| compound | symmetry | functional | result |
|---|---|---|---|
| ZrWMoO8 (zirconium tungsten molybdate) | P3m1 | r2SCAN+rVV10 | layer thickness between outermost atomic planes 6.93 Å; single-layer strain on separation from the parent crystal -0.5 %; interlayer d-spacing of the bulk 5.48 Å; shortest interlayer contact distance d_min 3.10 Å |
| GeS (germanium monosulfide) | Imm2 | r2SCAN+rVV10 | layer thickness between outermost atomic planes 2.60 Å; interlayer d-spacing of the bulk 6.01 Å; shortest interlayer contact distance d_min 3.45 Å |
| ZnAg2Ba6 | Fmmm | r2SCAN+rVV10 | layer thickness between outermost atomic planes 3.85 Å; interlayer d-spacing of the bulk 7.57 Å; shortest interlayer contact distance d_min 4.74 Å |
| InMnBr2Cl | P2_1/m | r2SCAN+U+rVV10 | layer thickness between outermost atomic planes 4.28 Å; interlayer d-spacing of the bulk 6.92 Å; shortest interlayer contact distance d_min 3.67 Å |